crystal & space group & case & method & work function φ [eV] \\
\hline
Mg5Rh4Pt & P4/mmm & (110) surface, 4.4 Å film & HSE06 & 3.77 \\